Computed values

monoclinic Ga2O3, Be_Ga–Be_Ga complex, charge -1, spin 1/2, on the Ga site with 4 O at a mean 1.84 Å and the Ga site with 4 O at a mean 1.84 Å, about Cs symmetry, nucleus: Ga with 4 O at 1.83 to 1.87 Å, 3.45 Å from the atom with the most spin, mean of 2 alike by r²SCAN on HSE06 geometries (remark: the isotropic part lacks core polarization; in a test radical the isotropic part was over 25% off the all-electron value) -> ⁶⁹Ga isotropic hyperfine coupling -11.2 MHz, ⁶⁹Ga anisotropic hyperfine parameter b (A∥ = a + 2b) 0.49 MHz
wurtzite GaN (P63mc), Ca on Ga's site next to a vacancy of N, charge +1, spin 1/2, about Cs symmetry, nucleus: Ga with 3 N at 1.88 to 1.90 Å, with the most spin, mean of 2 alike by r²SCAN on HSE06 geometries (remark: the isotropic part lacks core polarization; in a test radical the isotropic part was over 25% off the all-electron value) -> ⁶⁹Ga isotropic hyperfine coupling 125 MHz, ⁶⁹Ga anisotropic hyperfine parameter b (A∥ = a + 2b) 35.5 MHz
zinc blende GaP (F-43m, cubic), N_P–Vac_Ga complex, charge -1, spin 1, about C3v symmetry, nucleus: Ga with 4 P at 2.36 to 2.37 Å, 4.6 Å from the atom with the most spin, mean of 6 alike by r²SCAN on HSE06 geometries (remark: the isotropic part lacks core polarization; in a test radical the isotropic part was over 25% off the all-electron value) -> ⁶⁹Ga isotropic hyperfine coupling -4.85 MHz, ⁶⁹Ga anisotropic hyperfine parameter b (A∥ = a + 2b) -0.18 MHz